| Compound | Symmetry | System | Functional | Remark | Result |
|---|---|---|---|---|---|
| TiNi2Si3 | R3m | - | PBEsol | - | volume 14 Å³/atom |
| ordered In0.75Al0.25P0.5As0.5 | P3m1 | - | r2SCAN | - | second-order elastic constant C33 138.2 GPa; second-order elastic constant C44 27.69 GPa; Poisson's ratio νH in the Hill approximation 0.284; HV (empirical estimate) 5.085 GPa; polycrystalline longitudinal sound velocity 4.862 km s⁻¹; vt (polycrystal) 2.672 km s⁻¹ |
| BiTl2FeO6 | R3 | - | LDA | not the ground state | magnetic moment per atom 0.5 μB per atom |
| Zr6GeBi2 | P-62c | - | r2SCAN | - | volume 23 Å³/atom |
| CaZrTeO6 | P312 | - | HSE06 | - | electron effective mass m* 0.55 m_e |
| SnSiC2 | Pmm2 | - | rev-vdW-DF2 | - | volume 15 Å³/atom |
| Sr2AgCuS2F2 | P-4m2 | - | evGW0@r2SCAN | - | threshold energy for strong absorption (10 per micrometer) 4.070 eV; reflectance at 589 nm 15.31 %; n(589 nm) 2.286; extinction coefficient at 589 nm 0.000; n(193 nm) 2.549; extinction coefficient at 193 nm 1.397 |
| GaAl5P5Sb | P3m1 | - | HSE06 | - | calculated band gap Eg 0.5 eV |
| ZrCoAs | P4/nmm | - | OFR2 | - | electronic density of states near the Fermi level (within about 0.2 eV) 0.803 states/eV per atom |
| WMo3Se8 | P-6m2 | - | GW (G₀W₀@r2SCAN) | - | calculated band gap Eg 1.3 eV |
| AgPt7 | R-3m | under 2.5 GPa | MACE-MPA-0 (machine-learned potential) | - | volume 16 Å³/atom |
| Ti4PtS10 | C2/m | - | r2SCAN+rVV10 | - | min. Ti–1NN distance 2.411 angstrom; distance from titanium to the furthest atom in its first coordination sphere 2.434 angstrom |